Computed values

compound & symmetry & system & measured & method & remark & result \\
\hline
Au3Si & Pmmm & - & - & r2SCAN & - & electronic DOS in a window of about ±0.2 eV centered on the Fermi energy 0.287 states/eV per atom; average electron speed at the Fermi level 10.14 10⁵ m/s; direction-averaged ω$_{p}$ 7.172 eV; product of resistivity and electron mean free path, averaged over directions 10.45 10⁻¹⁶ Ω m² \\
Y$_{3}$PtZn$_{3}$Si$_{2}$ (yttrium platinum zinc silicide) & P$\bar{6}$2m, no. 189 & - & - & WC & - & electronic DOS in a window of about ±0.2 eV centered on the Fermi energy 0.433 states/eV per atom \\
CoPtSi$_{4}$ (cobalt platinum silicide) & R$\bar{3}$m, no. 166 & - & - & r2SCAN & - & electronic DOS in a window of about ±0.2 eV centered on the Fermi energy 0.178 states/eV per atom; direction-averaged ω$_{p}$ 5.003 eV; intraband plasma energy for polarisation parallel to the basal plane 5.280 eV; c-axis Drude plasma frequency 4.394 eV; product of resistivity and electron mean free path, averaged over directions 17.99 10⁻¹⁶ Ω m²; ρ$_{0λ}$ within the basal plane 16.11 10⁻¹⁶ Ω m² \\
intermetallic VCo & Pm$\bar{3}$m, no. 221 & - & - & HSE06 & - & electronic DOS in a window of about ±0.2 eV centered on the Fermi energy 0.231 states/eV per atom; spin polarisation in the vicinity of the Fermi level 65.21 %; maximum site-projected spin moment 1.853 Bohr magnetons \\
NbO (niobium oxide) & R$\bar{3}$m, no. 166 & - & - & PBEsol & - & electronic DOS in a window of about ±0.2 eV centered on the Fermi energy 0.455 states/eV per atom; average electron speed at the Fermi level 7.431 10⁵ m/s \\
intermetallic Ta$_{3}$HfW$_{2}$ & P4/mmm, no. 123 & - & - & r2SCAN+SOC & - & electronic DOS in a window of about ±0.2 eV centered on the Fermi energy 0.985 states/eV per atom \\
intermetallic TiAgSn & P6$_{3}$/mmc, no. 194 & - & - & WC & - & electronic DOS in a window of about ±0.2 eV centered on the Fermi energy 0.843 states/eV per atom \\
KAg2SbSe4 & I-42m & -0.5% biaxial strain in the (100) plane & - & PBEsol & - & electronic DOS in a window of about ±0.2 eV centered on the Fermi energy 0.033 states/eV per atom; elastic strain energy 0.091 meV/atom; average in-plane stress (tensile positive) -0.109 GPa \\
CaLaNi$_{2}$Si$_{4}$ (calcium lanthanum nickel silicide) & Amm2, no. 38 & +3% (100) biaxial strain, out-of-plane dimension fixed & - & r2SCAN & - & electronic DOS in a window of about ±0.2 eV centered on the Fermi energy 0.407 states/eV per atom; elastic strain energy 22.20 meV/atom; average in-plane stress (tensile positive) 6.345 GPa \\
CaAg2Zn2 & I4/mmm & - & - & LDA & - & electronic DOS in a window of about ±0.2 eV centered on the Fermi energy 0.443 states/eV per atom \\
B20 MnSi & - & biaxially strained by +2.25% in the (001) plane & unstrained MnSi (B20, P213): ordered moment = 0.4 μB (for Mn, approximate, low-temperature helical phase) & optB86b-vdW & - & electronic DOS in a window of about ±0.2 eV centered on the Fermi energy 0.723 states/eV per atom; spin polarisation in the vicinity of the Fermi level -45.93 %; maximum site-projected spin moment 1.053 Bohr magnetons \\
intermetallic MoPtAl$_{2}$ & P4/mmm, no. 123 & biaxially strained by -3% in the (001) plane & - & r2SCAN & - & electronic DOS in a window of about ±0.2 eV centered on the Fermi energy 0.664 states/eV per atom; average electron speed at the Fermi level 2.995 10⁵ m/s; elastic strain energy 10.79 meV/atom; average in-plane stress (tensile positive) -5.052 GPa \\
intermetallic Ta$_{5}$Rh & P4/mmm, no. 123 & biaxially strained by +1% in the (001) plane & - & SCAN+rVV10 & - & electronic DOS in a window of about ±0.2 eV centered on the Fermi energy 0.746 states/eV per atom; elastic strain energy 3.048 meV/atom; average in-plane stress (tensile positive) 3.127 GPa \\
intermetallic LaScIn$_{4}$ & P6/mmm, no. 191 & - & - & HSE12+SOC & doubtful & electronic DOS in a window of about ±0.2 eV centered on the Fermi energy 0.330 states/eV per atom \\
TiTa2Mo3 & P4/mmm & - & - & LDA (VWN) & - & electronic DOS in a window of about ±0.2 eV centered on the Fermi energy 1.112 states/eV per atom \\
intermetallic PtCu$_{3}$ & Pm$\bar{3}$m, no. 221 & biaxially strained by -1.2% in the (001) plane & - & HSE06 & - & electronic DOS in a window of about ±0.2 eV centered on the Fermi energy 0.278 states/eV per atom; elastic strain energy 1.936 meV/atom; average in-plane stress (tensile positive) -1.938 GPa \\